Relaxed structures from a DFT study of atomic I adsorbed on Ru(0001) precovered with 1.9 (Cp) per nm²

They can include metastable forms and reference structures, such as a clean host or a free molecule. Learned potentials proposed many of the starting structures, and made any amorphous part.

A slab (C15H15IRu100), relaxed in rev-vdW-DF2 with the first 50 atoms held:
131
Lattice="13.5531 0 0 -6.7765 11.7373 0 0 0 22.5" pbc="T T F"
Ru 0 1.565 6
Ru 2.711 1.565 6
Ru 5.421 1.565 6
Ru 8.132 1.565 6
Ru 10.842 1.565 6
Ru -1.355 3.912 6
Ru 1.355 3.912 6
Ru 4.066 3.912 6
Ru 6.777 3.912 6
Ru 9.487 3.912 6
Ru -2.711 6.26 6
Ru 0 6.26 6
Ru 2.711 6.26 6
Ru 5.421 6.26 6
Ru 8.132 6.26 6
Ru -4.066 8.607 6
Ru -1.355 8.607 6
Ru 1.355 8.607 6
Ru 4.066 8.607 6
Ru 6.776 8.607 6
Ru -5.421 10.955 6
Ru -2.711 10.955 6
Ru 0 10.955 6
Ru 2.711 10.955 6
Ru 5.421 10.955 6
Ru 1.355 0.782 8.138
Ru 4.066 0.782 8.138
Ru 6.777 0.782 8.138
Ru 9.487 0.782 8.138
Ru 12.198 0.782 8.138
Ru 0 3.13 8.138
Ru 2.711 3.13 8.138
Ru 5.421 3.13 8.138
Ru 8.132 3.13 8.138
Ru 10.843 3.13 8.138
Ru -1.355 5.477 8.138
Ru 1.355 5.477 8.138
Ru 4.066 5.477 8.138
Ru 6.777 5.477 8.138
Ru 9.487 5.477 8.138
Ru -2.711 7.825 8.138
Ru 0 7.825 8.138
Ru 2.711 7.825 8.138
Ru 5.421 7.825 8.138
Ru 8.132 7.825 8.138
Ru -4.066 10.172 8.138
Ru -1.355 10.172 8.138
Ru 1.355 10.172 8.138
Ru 4.066 10.172 8.138
Ru 6.777 10.172 8.138
Ru 6.783 8.604 10.242
Ru -0.005 1.553 10.269
Ru 2.707 1.564 10.267
Ru 5.421 1.574 10.263
Ru 8.133 1.568 10.269
Ru 10.837 1.563 10.256
Ru -1.351 3.916 10.279
Ru 1.351 3.914 10.264
Ru 4.052 3.911 10.275
Ru 6.78 3.908 10.262
Ru 9.489 3.91 10.267
Ru -2.712 6.259 10.298
Ru -0.006 6.263 10.27
Ru 2.702 6.264 10.284
Ru 5.415 6.26 10.283
Ru 8.13 6.252 10.272
Ru -4.064 8.61 10.277
Ru -1.356 8.61 10.265
Ru 1.357 8.604 10.271
Ru 4.065 8.612 10.274
Ru -5.42 10.953 10.287
Ru -2.709 10.956 10.287
Ru -0.006 10.961 10.289
Ru 2.706 10.957 10.282
Ru 5.419 10.953 10.268
Ru 1.377 0.757 12.333
Ru 4.068 0.77 12.326
Ru 6.785 0.759 12.32
Ru 9.483 0.792 12.327
Ru 12.15 0.794 12.318
Ru 10.841 3.111 12.324
Ru -1.384 5.464 12.325
Ru 4.043 5.497 12.312
Ru 6.797 5.475 12.346
Ru 9.517 5.477 12.323
Ru 2.696 7.825 12.323
Ru 8.161 7.817 12.322
Ru -4.075 10.204 12.327
Ru 1.363 10.203 12.322
Ru -0.026 3.111 12.362
Ru 2.71 3.13 12.365
Ru 5.43 3.114 12.373
Ru 8.15 3.122 12.43
Ru 1.357 5.473 12.43
Ru -2.736 7.821 12.368
Ru 0.017 7.837 12.351
Ru 5.413 7.833 12.36
Ru -1.361 10.201 12.365
Ru 4.034 10.184 12.437
Ru 6.785 10.174 12.37
C 1.197 2.657 14.448
C 5.701 4.404 14.437
C 6.424 8.831 14.429
C 5.931 2.977 14.501
C 0.018 3.488 14.503
C 2.389 3.493 14.482
C 8.02 4.069 14.534
C 0.476 4.883 14.533
C 1.911 4.894 14.542
C 6.977 5.108 14.472
C 5.108 8.208 14.475
C 4.124 9.311 14.527
C 6.283 10.276 14.486
C 4.836 10.558 14.532
C 7.393 2.782 14.552
I -1.353 8.632 14.609
H 1.207 1.603 14.746
H 4.763 4.875 14.742
H 7.341 8.321 14.74
H -0.927 3.167 14.944
H 9.023 4.265 14.916
H -0.138 5.7 14.915
H 3.123 9.188 14.944
H 4.43 11.483 14.944
H 7.853 1.883 14.962
H 5.244 2.275 14.976
H 3.273 3.166 15.033
H 2.491 5.701 14.994
H 7.094 6.057 14.998
H 4.94 7.269 15.006
H 7.016 10.901 15

A slab (C15H15IRu100), relaxed in rev-vdW-DF2 with the first 50 atoms held:
131
Lattice="13.5531 0 0 -6.7765 11.7373 0 0 0 22.5" pbc="T T F"
Ru 0 1.565 6
Ru 2.711 1.565 6
Ru 5.421 1.565 6
Ru 8.132 1.565 6
Ru 10.842 1.565 6
Ru -1.355 3.912 6
Ru 1.355 3.912 6
Ru 4.066 3.912 6
Ru 6.777 3.912 6
Ru 9.487 3.912 6
Ru -2.711 6.26 6
Ru 0 6.26 6
Ru 2.711 6.26 6
Ru 5.421 6.26 6
Ru 8.132 6.26 6
Ru -4.066 8.607 6
Ru -1.355 8.607 6
Ru 1.355 8.607 6
Ru 4.066 8.607 6
Ru 6.776 8.607 6
Ru -5.421 10.955 6
Ru -2.711 10.955 6
Ru 0 10.955 6
Ru 2.711 10.955 6
Ru 5.421 10.955 6
Ru 1.355 0.782 8.138
Ru 4.066 0.782 8.138
Ru 6.777 0.782 8.138
Ru 9.487 0.782 8.138
Ru 12.198 0.782 8.138
Ru 0 3.13 8.138
Ru 2.711 3.13 8.138
Ru 5.421 3.13 8.138
Ru 8.132 3.13 8.138
Ru 10.843 3.13 8.138
Ru -1.355 5.477 8.138
Ru 1.355 5.477 8.138
Ru 4.066 5.477 8.138
Ru 6.777 5.477 8.138
Ru 9.487 5.477 8.138
Ru -2.711 7.825 8.138
Ru 0 7.825 8.138
Ru 2.711 7.825 8.138
Ru 5.421 7.825 8.138
Ru 8.132 7.825 8.138
Ru -4.066 10.172 8.138
Ru -1.355 10.172 8.138
Ru 1.355 10.172 8.138
Ru 4.066 10.172 8.138
Ru 6.777 10.172 8.138
Ru 1.359 3.913 10.243
Ru -0.012 10.953 10.246
Ru -0.005 1.568 10.286
Ru 2.705 1.567 10.28
Ru 5.428 1.571 10.29
Ru 8.131 1.561 10.271
Ru 10.845 1.566 10.283
Ru -1.354 3.916 10.273
Ru 4.07 3.92 10.282
Ru 6.781 3.914 10.269
Ru 9.484 3.914 10.269
Ru -2.709 6.263 10.281
Ru -0.008 6.26 10.259
Ru 2.71 6.268 10.268
Ru 5.43 6.263 10.258
Ru 8.131 6.261 10.273
Ru -4.067 8.601 10.284
Ru -1.362 8.608 10.269
Ru 1.352 8.608 10.286
Ru 4.059 8.615 10.272
Ru 6.776 8.604 10.273
Ru -5.422 10.949 10.28
Ru -2.708 10.952 10.274
Ru 2.707 10.96 10.27
Ru 5.417 10.96 10.273
Ru 1.339 0.759 12.345
Ru 4.061 0.807 12.338
Ru 12.205 0.754 12.323
Ru 2.728 3.136 12.319
Ru 5.421 3.13 12.315
Ru 8.158 3.149 12.322
Ru 10.828 3.15 12.316
Ru 1.341 5.485 12.339
Ru 9.48 5.477 12.325
Ru -2.718 7.83 12.333
Ru -0.008 7.836 12.323
Ru 2.689 7.841 12.322
Ru 8.168 7.821 12.324
Ru -1.355 10.121 12.33
Ru 4.093 10.186 12.326
Ru 6.745 10.179 12.327
Ru 6.783 0.792 12.366
Ru 9.514 0.798 12.441
Ru -0.005 3.115 12.393
Ru -1.383 5.484 12.43
Ru 4.071 5.472 12.355
Ru 6.788 5.471 12.439
Ru 5.44 7.839 12.365
Ru -4.057 10.146 12.354
Ru 1.353 10.171 12.374
C 4.347 6.835 14.434
C 0.339 11.203 14.438
C 7.254 0.911 14.485
C 8.702 1.194 14.537
C -0.554 3.416 14.509
C 0.83 3.814 14.451
C -1.367 4.652 14.531
C 5.938 5.112 14.544
C 0.919 5.281 14.452
C 4.489 5.391 14.485
C -0.469 5.773 14.506
C 6.643 6.361 14.549
C 5.659 7.457 14.492
C 1.654 10.583 14.489
C 2.636 11.685 14.539
I 2.718 0.008 14.605
H 3.431 7.359 14.729
H 1.647 3.172 14.794
H -0.573 10.685 14.751
H 9.105 2.122 14.947
H -0.727 6.761 14.891
H 6.515 1.54 14.986
H -0.889 2.481 14.961
H 6.341 4.189 14.963
H -2.366 4.693 14.965
H 3.762 4.746 14.982
H 1.703 5.789 15.021
H 7.646 6.493 14.954
H 5.827 8.413 14.992
H 1.82 9.639 15.011
H 3.637 11.56 14.954

A slab (C15H15IRu100), relaxed in rev-vdW-DF2 with the first 50 atoms held:
131
Lattice="13.5531 0 0 -6.7765 11.7373 0 0 0 22.5" pbc="T T F"
Ru 0 1.565 6
Ru 2.711 1.565 6
Ru 5.421 1.565 6
Ru 8.132 1.565 6
Ru 10.842 1.565 6
Ru -1.355 3.912 6
Ru 1.355 3.912 6
Ru 4.066 3.912 6
Ru 6.777 3.912 6
Ru 9.487 3.912 6
Ru -2.711 6.26 6
Ru 0 6.26 6
Ru 2.711 6.26 6
Ru 5.421 6.26 6
Ru 8.132 6.26 6
Ru -4.066 8.607 6
Ru -1.355 8.607 6
Ru 1.355 8.607 6
Ru 4.066 8.607 6
Ru 6.776 8.607 6
Ru -5.421 10.955 6
Ru -2.711 10.955 6
Ru 0 10.955 6
Ru 2.711 10.955 6
Ru 5.421 10.955 6
Ru 1.355 0.782 8.138
Ru 4.066 0.782 8.138
Ru 6.777 0.782 8.138
Ru 9.487 0.782 8.138
Ru 12.198 0.782 8.138
Ru 0 3.13 8.138
Ru 2.711 3.13 8.138
Ru 5.421 3.13 8.138
Ru 8.132 3.13 8.138
Ru 10.843 3.13 8.138
Ru -1.355 5.477 8.138
Ru 1.355 5.477 8.138
Ru 4.066 5.477 8.138
Ru 6.777 5.477 8.138
Ru 9.487 5.477 8.138
Ru -2.711 7.825 8.138
Ru 0 7.825 8.138
Ru 2.711 7.825 8.138
Ru 5.421 7.825 8.138
Ru 8.132 7.825 8.138
Ru -4.066 10.172 8.138
Ru -1.355 10.172 8.138
Ru 1.355 10.172 8.138
Ru 4.066 10.172 8.138
Ru 6.777 10.172 8.138
Ru 8.132 6.264 10.248
Ru -0.002 1.552 10.27
Ru 2.712 1.555 10.276
Ru 5.421 1.566 10.261
Ru 8.128 1.563 10.29
Ru 10.84 1.564 10.262
Ru -1.349 3.91 10.282
Ru 1.361 3.913 10.265
Ru 4.065 3.909 10.279
Ru 6.779 3.91 10.266
Ru 9.484 3.915 10.277
Ru -2.708 6.257 10.294
Ru 0.007 6.259 10.28
Ru 2.709 6.262 10.268
Ru 5.419 6.259 10.29
Ru -4.071 8.612 10.264
Ru -1.351 8.608 10.267
Ru 1.359 8.603 10.256
Ru 4.069 8.614 10.282
Ru 6.78 8.604 10.262
Ru -5.419 10.949 10.284
Ru -2.707 10.954 10.282
Ru -0.006 10.956 10.282
Ru 2.704 10.958 10.271
Ru 5.424 10.953 10.263
Ru 1.402 0.747 12.323
Ru 4.093 0.775 12.336
Ru 6.775 0.763 12.335
Ru 9.448 0.762 12.326
Ru 5.422 3.099 12.323
Ru 10.847 3.123 12.321
Ru -1.35 5.469 12.31
Ru 4.074 5.508 12.32
Ru -2.715 7.837 12.347
Ru 2.709 7.825 12.318
Ru 5.419 7.806 12.32
Ru 8.151 7.842 12.318
Ru -4.078 10.181 12.326
Ru 1.361 10.175 12.319
Ru 12.208 0.774 12.364
Ru -0.003 3.139 12.363
Ru 2.737 3.126 12.365
Ru 8.145 3.096 12.427
Ru 1.373 5.481 12.43
Ru 6.784 5.473 12.359
Ru 9.501 5.476 12.381
Ru 0.028 7.838 12.353
Ru -1.356 10.195 12.366
Ru 4.046 10.155 12.371
Ru 6.787 10.158 12.434
C 1.343 2.72 14.443
C 12.356 0.29 14.48
C 2.556 3.517 14.495
C 8.888 3.519 14.518
C 0.184 3.595 14.488
C 7.457 3.667 14.516
C 2.132 4.926 14.543
C 9.49 4.872 14.491
C 0.7 4.977 14.542
C 7.123 5.102 14.479
C 8.398 5.819 14.456
C 5.88 9.681 14.538
C 4.433 9.95 14.508
C 6.576 10.935 14.542
C 4.272 11.382 14.459
I -1.378 8.588 14.61
H 1.319 1.671 14.749
H 10.125 0.15 14.761
H 8.503 6.857 14.783
H 6.776 2.914 14.916
H 2.767 5.722 14.933
H 6.298 8.755 14.935
H 3.697 9.277 14.949
H 12.504 1.219 15.036
H 9.398 2.66 14.957
H 3.46 3.16 14.993
H -0.744 3.316 14.992
H 10.445 5.1 14.969
H 6.262 5.498 15.023
H 0.127 5.808 14.953
H -5.984 11.062 14.975

A slab (C15H15IRu100), relaxed in rev-vdW-DF2 with the first 50 atoms held:
131
Lattice="13.5531 0 0 -6.7765 11.7373 0 0 0 22.5" pbc="T T F"
Ru 0 1.565 6
Ru 2.711 1.565 6
Ru 5.421 1.565 6
Ru 8.132 1.565 6
Ru 10.842 1.565 6
Ru -1.355 3.912 6
Ru 1.355 3.912 6
Ru 4.066 3.912 6
Ru 6.777 3.912 6
Ru 9.487 3.912 6
Ru -2.711 6.26 6
Ru 0 6.26 6
Ru 2.711 6.26 6
Ru 5.421 6.26 6
Ru 8.132 6.26 6
Ru -4.066 8.607 6
Ru -1.355 8.607 6
Ru 1.355 8.607 6
Ru 4.066 8.607 6
Ru 6.776 8.607 6
Ru -5.421 10.955 6
Ru -2.711 10.955 6
Ru 0 10.955 6
Ru 2.711 10.955 6
Ru 5.421 10.955 6
Ru 1.355 0.782 8.138
Ru 4.066 0.782 8.138
Ru 6.777 0.782 8.138
Ru 9.487 0.782 8.138
Ru 12.198 0.782 8.138
Ru 0 3.13 8.138
Ru 2.711 3.13 8.138
Ru 5.421 3.13 8.138
Ru 8.132 3.13 8.138
Ru 10.843 3.13 8.138
Ru -1.355 5.477 8.138
Ru 1.355 5.477 8.138
Ru 4.066 5.477 8.138
Ru 6.777 5.477 8.138
Ru 9.487 5.477 8.138
Ru -2.711 7.825 8.138
Ru 0 7.825 8.138
Ru 2.711 7.825 8.138
Ru 5.421 7.825 8.138
Ru 8.132 7.825 8.138
Ru -4.066 10.172 8.138
Ru -1.355 10.172 8.138
Ru 1.355 10.172 8.138
Ru 4.066 10.172 8.138
Ru 6.777 10.172 8.138
Ru -0.009 1.562 10.26
Ru 2.709 1.561 10.26
Ru 5.429 1.573 10.252
Ru 8.137 1.572 10.284
Ru 10.849 1.562 10.261
Ru -1.358 3.912 10.282
Ru 1.357 3.906 10.284
Ru 4.072 3.909 10.285
Ru 6.774 3.917 10.284
Ru 9.489 3.912 10.26
Ru -2.718 6.256 10.278
Ru 0.006 6.256 10.285
Ru 2.713 6.251 10.254
Ru 5.417 6.257 10.284
Ru 8.122 6.263 10.253
Ru -4.071 8.604 10.285
Ru -1.355 8.607 10.275
Ru 1.364 8.603 10.279
Ru 4.065 8.611 10.261
Ru 6.769 8.609 10.285
Ru -5.42 10.96 10.285
Ru -2.711 10.965 10.279
Ru -0.002 10.962 10.285
Ru 2.713 10.954 10.283
Ru 5.42 10.962 10.262
Ru 6.799 0.766 12.328
Ru 9.5 0.764 12.321
Ru 12.197 0.78 12.324
Ru -0.021 3.128 12.322
Ru 5.439 3.145 12.338
Ru -1.311 5.453 12.317
Ru 1.334 5.468 12.328
Ru 4.08 5.455 12.336
Ru 6.753 5.479 12.335
Ru 0.008 7.812 12.349
Ru 8.135 7.846 12.328
Ru -4.104 10.147 12.316
Ru 1.353 10.22 12.317
Ru 6.79 10.19 12.32
Ru 1.345 0.78 12.439
Ru 4.08 0.775 12.372
Ru 2.699 3.147 12.352
Ru 8.126 3.111 12.368
Ru 10.852 3.121 12.438
Ru 9.487 5.493 12.359
Ru -2.722 7.826 12.351
Ru 2.699 7.814 12.361
Ru 5.441 7.827 12.363
Ru -1.347 10.183 12.35
Ru 4.072 10.182 12.442
C 3.812 2.161 14.446
C 8.395 4.493 14.447
C 4.101 7.362 14.444
C 3.612 0.728 14.499
C 1.502 1.782 14.543
C 2.527 2.837 14.489
C 8.551 3.054 14.504
C 10.695 4.043 14.54
C 9.699 5.13 14.483
C 2.904 8.182 14.487
C 5.276 8.209 14.501
C 3.358 9.584 14.546
C 2.153 0.504 14.551
C 10.001 2.788 14.553
I -1.353 8.602 14.618
C 4.791 9.6 14.556
H 4.75 2.647 14.737
H 7.471 5.006 14.739
H 4.113 6.305 14.733
H 0.499 1.957 14.934
H -1.856 4.189 14.945
H 4.324 0.053 14.977
H 10.416 1.868 14.967
H 7.822 2.401 14.987
H 2.39 3.803 14.978
H 9.864 6.093 14.971
H 1.985 7.847 14.972
H 6.205 7.896 14.982
H 2.736 10.383 14.952
H 5.388 10.415 14.966
H -5.061 11.338 14.977
